DFT results

Calculations on a (001) slab of ThMnBi<sub>26</sub>AsSe<sub>18</sub>S<sub>2</sub> [P1] with PET-MAD yield a machine learning force field (MLFF) energy of nondissociative H<sub>2</sub>O adsorption at MLFF-relaxed geometries of -0.08 eV. Calculations on RaB<sub>2</sub>O<sub>4</sub> [R-3c] with HSE06 yield a calculated bandgap energy of 5.84 eV.